First-principles data

## ScPtCd [P-62m]
DFT (r2SCAN) results
mean atomic volume: 19.3 Å³ per atom